Simulation summary

compound, space group, system, theory, remark, ¹¹B Fermi contact term A_iso [MHz], ¹¹B anisotropic hyperfine constant b (A∥ = a + 2b) [MHz], ¹¹B quadrupolar coupling constant C_Q [MHz], site spin magnetisation (Voronoi-cell integration) [electrons]
BN, F4̄3m, "missing boron atom (v_B), charge -1, spin 1, about Cs symmetry, nucleus: B with 4 N at 1.51 to 1.60 Å, 3.04 Å from the atom with the most spin, mean of 2 alike", PBEsol on HSE06 geometries, not a gapped ground state in this method, -3.44, 0.99, -0.73, 0.003